First-principles data

A Ga atom (bonded to 4 O; 3.82 Å from the defect) at interstitial H (charge -1; as a hydroxyl; nearest metals Ga at 2.5 Å, Ga at 2.5 Å, Ga at 2.8 Å, Ga at 3.0 Å and Ga at 3.0 Å) in non-crystalline Ga₂O₃ was studied in DFT-r2SCAN (remark: not checked against measurements; a learned potential made the glass; metals trap two of the electrons, and in HSE06 such forms are almost never as stable as charge +1; includes a lasting rearrangement of the glass; without the cell's charged background, about 0.2 eV higher per unit of positive charge; with the core hole its sign may differ), where its initial-state Ga 1s core-level shift (CLS) from the mean Ga binding energy in the defect-free film equals 0.10 eV and its Ga 1s binding energy shift without final-state effects, relative to the same atom in the absence of the defect equals 0.28 eV.
A Ga atom (bonded to 4 O; 2.00 Å from the defect) at an O vacancy (charge +2; the missing O was bonded to 2 Ga and 1 Zn; nearest metals Ga at 1.9 Å, Zn at 1.9 Å, Ga at 2.0 Å, Zn at 3.2 Å and Zn at 3.3 Å) in amorphous InGaZnO4 (cooled at 3 K/ps) was studied in DFT-r2SCAN (remark: not checked against measurements; a learned potential made the glass; without the cell's charged background, about 0.2 eV higher per unit of positive charge; with the core hole its sign may differ), where its initial-state Ga 1s core-level shift (CLS) from the mean Ga binding energy in the defect-free film equals -0.19 eV and its Ga 1s binding energy shift without final-state effects, relative to the same atom in the absence of the defect equals 0.08 eV.